compound & symmetry & system & functional & avg. 1NN radial relaxation around the defect (+ outward, − inward) [angstrom] & largest displacement of a host atom [angstrom] \\
\hline
RuNiGaAl & Pmmm & neutral Ru on the Ni site ($\mathrm{Ru_{Ni}}$), 32-atom cell & r²SCAN & -0.005 & 0.065 \\